{"formula": "InGaZnO4", "sg": "P2/m", "case": "vacancy of O, with its cations ordered, on the O site with 1 Ga + 3 In neighbours at a mean 2.15 Å, net spin 0 μB at charge +2 and 1 μB at charge +1, in a metastable form at charge +1", "xc": "HISS", "remark": "one charge is never the lowest (negative U); such values missed their lab check", "vertical photoionization energy (electron release from charge +1) [eV]": 1.63, "vertical emission energy if radiative (hole capture at charge +1) [eV]": 2.42}
{"formula": "non-crystalline In–Ga–Zn oxide with [In]:[Ga]:[Zn] = 3:1:1", "case": "In atom (bonded to 6 O at 2.11 to 2.32 Å), defect-free quenched configuration #3", "xc": "r2SCAN meta-GGA", "remark": "such values missed their lab check, which had only other elements; a learned potential made the glass", "quadrupole coupling C_Q of ¹¹⁵In [MHz]": 86, "field-gradient asymmetry η": 0.74}
{"formula": "titanium–indium neutral-atom pair in isolation", "case": "lowest-energy state found, classical scattering from the repulsive branch, Ti incident on In at rest, as a function of laboratory energy", "xc": "scalar-relativistic r²SCAN", "remark": "not checked against measurements", "nuclear stopping cross section (at 142 eV) [eV Å²]": 263, "nuclear stopping cross section (at 425 eV) [eV Å²]": 471, "nuclear stopping cross section (at 1417 eV) [eV Å²]": 831, "nuclear stopping cross section (at 4251 eV) [eV Å²]": 1280}
{"formula": "adsorbed SiBr2CH3 on Mo(110)", "xc": "r²SCAN+rVV10//rev-vdW-DF2", "remark": "the same calculation in rev-vdW-DF2 missed its lab check; some starts fell apart, so it may be short-lived", "formation energy (against CH4(g), SiH4(g), HBr(g) and H2(g)) [eV]": -2.30}